DFT results

At the r2SCAN meta-GGA level, CaAuF₆ (P1̄) shows an electron effective mass along [011̄] of 3.5 m₀. At the r2SCAN meta-GGA level, Hf₂V₃Ni (R3̄m) shows a 11 component of the elastic stiffness tensor in Voigt notation of 242 GPa, a 12 component of the elastic stiffness tensor in Voigt notation of 120 GPa, a 13 component of the elastic stiffness tensor in Voigt notation of 126 GPa, a 33 component of the elastic stiffness tensor in Voigt notation of 285 GPa, a 44 component of the elastic stiffness tensor in Voigt notation of 78.4 GPa and a 14 component of the elastic stiffness tensor in Voigt notation of 6.5 GPa. At the r2SCAN+rVV10 level, SrCaAuSb (F-43m) shows a 11 component of the elastic stiffness tensor in Voigt notation of 98.0 GPa, a 12 component of the elastic stiffness tensor in Voigt notation of 21.1 GPa and a 44 component of the elastic stiffness tensor in Voigt notation of 18.1 GPa. At the r2SCAN meta-GGA level, Sc₃TiCu₄ (P4/mmm) shows a spin-wave bandwidth of 153 meV. According to r2SCAN shifted to the HSE06 gap, CuInF6 (R-3) has a direct optical absorption onset E_onset at 1 μm⁻¹ of 4.06 eV, a theoretical energy difference ΔE (absorption onset minus band gap) of 0.04 eV, a direct optical absorption onset E_onset at 10 μm⁻¹ of 4.17 eV, a coefficient of direct absorption for 589 nm light of 0.00 per μm and a η_max of an ideal 0.5 μm thick solar cell (direct transitions only) of 0.0 %. According to r2SCAN meta-GGA, Y₃MnAu₅ (R3̄) has a PDOS(EF) of yttrium 4d orbitals per eV per atom of Y of 0.84, a PDOS(EF) of manganese 3d orbitals per eV per atom of Mn of 0.32 and a PDOS(EF) of gold 5d orbitals per eV per atom of Au of 0.057. At the r2SCAN meta-GGA level, ScCu3 (R-3m) shows a lightness in the CIE L*a*b* color space of 80, a colour parameter a* of 0.00, a yellowness (b*) of 13 and a chroma (C*ab) of 13. At the r2SCAN meta-GGA level, Er2Ni2In (P4/mbm) shows an avg. Bader charge (Er) of 1.45 e, an avg. Bader charge (Ni) of -1.12 e and an avg. Bader charge (In) of -0.67 e. According to r2SCAN+rVV10, SnSb₂O₃Br₂ (P2₁/m) has an E_form of -1.19 eV atom⁻¹. At the r2SCAN+rVV10 level, CeHgI₆ (P3̄1m) shows a cell volume per atom of 41.1 A^3/atom. At the r2SCAN+U level, K₂Fe(PO₄)₂ (P3̄) shows a m*_DOS (electrons) of 10 m₀, an effective DOS Nc (T = 300 K) of 8e+20 cm^-3, an energy separation to the next conduction band of the same spin of 2.49 eV, a mh of 26 m₀, a density-of-states mass md* for holes of 13 m₀ and an effective density of states in the valence band at 300 K of 1.2e+21 cm^-3. According to r2SCAN meta-GGA, Na3Hg2 (P42/mnm) has an E_form of -0.23 eV atom⁻¹. When it is measured, the formation enthalpy is -94.4 kJ/mol. At the r2SCAN+U shifted to the HSE06 gap level, MnScPaO₆ (P312) shows a static index of refraction (electronic only) of 2.27, a high-frequency dielectric constant of 5.17, a n at 589 nm of 2.37, a Δn (long-wavelength limit) of 0.013, an optical birefringence at 589 nm of 0.012 and an Abbe coefficient of 18. According to r2SCAN meta-GGA, MgHf₂Au₂ (P4/mbm) has a width of the photon-energy range with hyperbolic dispersion of 0.00 eV and a mean imaginary part of the interband dielectric function from 800 to 2500 nm of 37. At the r2SCAN meta-GGA level, Sc2HfZrN4 (P2/m) shows an optical absorption per unit volume of a small spherical particle in water between 400 and 700 nm of 43 μm²/μm³ and an optical absorption per unit volume of a small spherical particle in water between 700 and 1350 nm of 3.0 μm²/μm³. According to r2SCAN+rVV10, MoOCl₄ (molybdenum oxytetrachloride) (P1̄) has an energy above the ground-state hull of 16 meV atom⁻¹, a cohesive energy per atom of 3.66 eV atom⁻¹ and a ρ of 3.02 g/cc. According to r2SCAN meta-GGA, Li₅NAt₂ (Immm) has a 44 component of the elastic stiffness tensor in Voigt notation of 9.9 GPa, a 55 component of the elastic stiffness tensor in Voigt notation of 6.4 GPa and a 66 component of the elastic stiffness tensor in Voigt notation of 20.9 GPa. According to HSE06 hybrid DFT, Ca4BiNSe (Cmcm) has a theoretical direct band gap of 1.78 eV, a theoretical band gap with SOC of 1.10 eV and a theoretical Eg^dir (with SOC) of 1.37 eV. At the r2SCAN meta-GGA level, Ca2Ni3B6 (Cmmm) shows a 11 component of the elastic stiffness tensor in Voigt notation of 298 GPa, a 12 component of the elastic stiffness tensor in Voigt notation of 102 GPa, a 13 component of the elastic stiffness tensor in Voigt notation of 106 GPa, a 22 component of the elastic stiffness tensor in Voigt notation of 365 GPa, a 23 component of the elastic stiffness tensor in Voigt notation of 57.9 GPa and a 33 component of the elastic stiffness tensor in Voigt notation of 302 GPa. According to r2SCAN+U shifted to the HSE06 gap, CsCaCrF6 (Imma) has a refractive index at 589 nm for light polarized along a of 1.46, a real part of the refractive index for E ∥ b at 589 nm of 1.48 and a refractive index for 589 nm light polarised parallel to the c-axis of 1.47. At the r2SCAN meta-GGA level, Ca₆Pd₂AuN (P2₁/c) shows a Vzz(N) of 0.91 ×10²¹ V/m², an asymmetry parameter of the electric field gradient at N of 0.72, an absolute value of eQV_zz/h at the nitrogen nucleus of 0.449 MHz and a position of the highest-frequency peak in the nitrogen NQR spectrum of 0.417 MHz. According to r2SCAN+rVV10 shifted to the HSE06 gap, KBBr₄ (Pmn2₁) has a direct optical absorption onset E_onset at 1 μm⁻¹ of 6.19 eV, a theoretical energy difference ΔE (absorption onset minus band gap) of 0.25 eV, a direct optical absorption onset E_onset at 10 μm⁻¹ of 6.66 eV, a coefficient of direct absorption for 589 nm light of 0.00 per μm and a η_max of an ideal 0.5 μm thick solar cell (direct transitions only) of 0.0 %. At the r2SCAN meta-GGA level, V2Pd8In (C2/m) shows a Vzz(V) of 1.62 ×10²¹ V/m², an asymmetry parameter of the electric field gradient at V of 0.65, an absolute value of eQV_zz/h at the vanadium nucleus of 2.04 MHz, a position of the highest-frequency peak in the vanadium NQR spectrum of 0.417 MHz, a Vzz(In) of -5.17 ×10²¹ V/m² and an asymmetry parameter of the electric field gradient at In of 0.14. At the HSE06 hybrid DFT level, langasite-type Pb₃Mn₃(TeO₆)(PO₄)₂ shows a theoretical direct band gap of 3.73 eV and a theoretical band gap with SOC of 3.31 eV. At the r2SCAN meta-GGA level, Zr₃Te (P2₁/m) shows an unscreened plasma frequency of 2.49 eV, a Fermi-surface rms average of vF of 2.74 ×10⁵ m/s, a λ × ρ0 of 23.6 ×10⁻¹⁶ Ω m², a minimum plasma energy ħω_p of 1.76 eV, a largest intraband plasma frequency of 2.87 eV and a ρ0λ along the best axis of 18.0 ×10⁻¹⁶ Ω m². At the r2SCAN+rVV10 level, La8IrPt3Te4 (R-3m) shows a mean imaginary part of the interband dielectric function from 800 to 2500 nm of 15. At the r2SCAN+U level, Sr2Cu(HSeO3)2(SeO3)2 (P-1) shows a largest local spin moment inside an integration sphere of 0.70 Bohr magnetons. According to r2SCAN meta-GGA, U₃Ni₂P₄ (C2/m) has an avg. Bader charge (U) of 1.58 e, an avg. Bader charge (Ni) of 0.04 e and an avg. Bader charge (P) of -1.21 e. According to r2SCAN meta-GGA, Ba3ZrOs2O9 (P63/mmc) has a cell volume per atom of 14.0 A^3/atom. At the r2SCAN+U level, FrGdMo₂O₈ (P2/c) shows a Vzz(Fr) of 16.2 ×10²¹ V/m², an asymmetry parameter of the electric field gradient at Fr of 0.44, a Vzz(Gd) of -13.5 ×10²¹ V/m², an asymmetry parameter of the electric field gradient at Gd of 0.06, an absolute value of eQV_zz/h at the gadolinium nucleus of 415 MHz and a position of the highest-frequency peak in the gadolinium NQR spectrum of 207 MHz. According to r2SCAN+rVV10, KAuS2 (P4/mbm) has a Vzz(K) of 0.89 ×10²¹ V/m², an asymmetry parameter of the electric field gradient at K of 0.00, an absolute value of eQV_zz/h at the potassium nucleus of 1.30 MHz, a position of the highest-frequency peak in the potassium NQR spectrum of 0.652 MHz, a Vzz(S) of -17.2 ×10²¹ V/m² and an asymmetry parameter of the electric field gradient at S of 0.19. At the r2SCAN meta-GGA level, MgTiAu6 (C2/m) shows a resistivity × MFP, worst axis of 31.3 ×10⁻¹⁶ Ω m².